Computed values

Calculations on Sr₄PI₅ [C2/m] with r2SCAN+rVV10 yield a mean Bader atomic volume of strontium of 20.4 Å³, a mean Bader atomic volume of phosphorus of 44.4 Å³ and a mean Bader atomic volume of iodine of 54.5 Å³.

Calculations on Ca₄Nb₂O₉ [P-1] with r2SCAN meta-GGA yield a hole effective mass at 3° from the a axis of 4.0 mₑ and an effective mass of holes at 20° to the b-axis of 35 mₑ.

Calculations on V₃SiC [Cmcm] with r2SCAN meta-GGA yield an elastic modulus c44 of 105 GPa, an elastic modulus c55 of 159 GPa and an elastic modulus c66 of 183 GPa.

Calculations on Zn2(AsO4)(OH) [P-1] with r2SCAN meta-GGA yield an energy spacing of the two uppermost valence bands of 0.11 eV.

Calculations on the 99Ru Mössbauer spectrum of RuIr5 [Cmmm] with r2SCAN meta-GGA yield a Ru IS vs. Ru metal of -0.19 mm/s, a quadrupole coupling eQV_zz at the Ru site of -0.05 mm/s, an EFG Vzz (Ru) of -0.70 ×10²¹ V/m² and a quadrupole asymmetry parameter for ruthenium of 0.36.

Calculations on NpCoGe [P-1] with r2SCAN meta-GGA yield a per-atom electron population of the occupied Ge(4s) states of 1.3, an occupied Ge 4s band centre relative to EF of -8.96 eV, a per-atom electron population of the occupied Ge(4p) states of 2.9 and an occupied Ge 4p band centre relative to EF of -2.90 eV.

With r2SCAN+rVV10, we obtain for Sr₂Au₂SbAs [P-6m2] an interband contribution to ε2 at 0.5 eV of 5.2, an interband contribution to ε2 at 0.75 eV of 8.9, an interband contribution to ε2 at 1 eV of 7.7, an interband contribution to ε2 at 1.25 eV of 6.1, an interband contribution to ε2 at 1.5 eV of 5.6 and an interband contribution to ε2 at 2 eV of 17.

Calculations on SrMg2CrN4 [Pmn21] with r2SCAN meta-GGA yield a per-atom electron population of the occupied Cr(3d) states of 4.2, an occupied Cr 3d band centre relative to the VBM of -3.44 eV, a per-atom electron population of the occupied N(2p) states of 4.5 and an occupied N 2p band centre relative to the VBM of -2.19 eV.